Computed values

optB88-vdW predicts that the neutral point defect Si_Cu in ZrTiCu2Si4 (P4mm) (supercell size: 32 atoms, reference: pure elements) (remark: doubtful: it includes the strain energy of another functional's geometry) has an energy of formation of 0.13 eV. PBEsol predicts that a (100)-oriented Sr2ZnNAs surface (P2_1/m) (6.5 Å thin film) has an E_surf of 0.61 J m⁻². r2SCAN gives a thin film exposing the (001) face of MgRhZn (~14 Å thick, indexed on the ordered crystal's axes) an electron work function of 3.84 eV. r²SCAN+D3(BJ) gives ZrSnS4 (C2/c) an electron effective mass of 0.65 m_e. PBEsol gives a sheet of Cu2MoSe4 an E_vac − E_CBM of 4.26 eV. r²SCAN+D3(BJ) gives the (11-20) surface of corundum-type Ti2O3 (R-3c) (7.6 Å film) an E_vac − E_CBM of 3.74 eV. r2SCAN gives ordered Sn0.6Si0.4 (Cm) an a of 7.481 Å, a lattice parameter b of 4.319 Å and a c lattice constant of 17.99 Å. LDA gives Mn substituting for Ru in RuH (Fm-3m) (1 in 16) (remark: doubtful: it includes the strain energy of another functional's geometry) a substitutional energy of -0.09 eV. PBEsol predicts that Au5BiS4 (P-1) has an elastic Debye temperature θD of 134.4 K. HSE06 gives the neutral point defect V_Ti in Ba2TiSnO6 (Fm-3m) (40-atom supercell) a calculated widest gap in the density of states around EF of 3.902 eV, a calculated energy of the lowest unoccupied state relative to the highest occupied state of 0.000 eV, a total spin moment ms of the cell of 4 μ_B and a largest atomic spin magnetic moment of 0.406 μ_B. r2SCAN predicts that the neutral point defect Ag_Al in Ag4Al3 (R3) (28-atom supercell) has a DOS within ~0.4 eV of EF of 0.258 states/eV per atom. r²SCAN-L predicts that PtNiSb4 (P2/m) (remark: doubtful: it includes the strain energy of another functional's geometry) has an E_form of -0.31 eV per atom. PBEsol gives the (110) surface of MoPt (Pmma) (7.0 Å film) an electron work function of 4.72 eV. HSE12s predicts that a (010)-oriented ordered ScSe0.8S0.2 surface (Immm) (10.7 Å thin film) has an electron work function of 2.94 eV. r2SCAN gives CsVS3 (P-1) (remark: doubtful) a volume of 28.6 Å3/atom. MACE-MPA-0 (machine-learned potential) predicts that a (010)-oriented MoPAs surface (Cmc2_1) (5.7 Å thin film) has an E_surf of 0.76 J m⁻². r²SCAN+rVV10 gives YLuS3 (Cmcm) a volume of 21.7 Å3/atom. PBEsol predicts that Mn3Fe4 (I4mm) (remark: doubtful) has an a of 2.435 Å, a c lattice constant of 24.53 Å, a crystal density of 8.868 g cm⁻³, a mean NN distance of 2.428 Å and a smallest interatomic separation of 2.410 Å. HSEsol predicts that Sc4CdGa11 (Amm2) (close dopant pair) (remark: doubtful: it includes the strain energy of another functional's geometry) has a defect–defect interaction energy (negative if attractive) of -0.005 eV. HSE06 gives the point defect Mo_Ti (next to 6 Al, 2 Cu and 4 Ti) in Ti6CuAl5 (Cmmm) (substitution level 1/18) a DOS within ~0.4 eV of EF of 0.580 states/eV per atom. rVV10 gives Bi2In2Sb2Te9 (C2/m) a minimum optical phonon frequency ω_min at the Γ point (imaginary modes negative) of 27.47 1/cm. r²SCAN+rVV10 predicts that the point defect Mg_Ag (site 2 of 3) in Ag5Cu4 (C2/m) (substitution level 1/20) has a DOS within ~0.4 eV of EF of 0.285 states/eV per atom. AM05 predicts that the point defect La_Nb in wolframite InNbO4 (substitution level 1/4) has a total spin moment ms of the cell of 2 μ_B and a largest atomic spin magnetic moment of 0.339 μ_B. PBEsol predicts that BaCaSbBr (R-3m) has a calculated widest gap in the density of states around EF of 1.927 eV and a calculated energy of the lowest unoccupied state relative to the highest occupied state of 1.927 eV.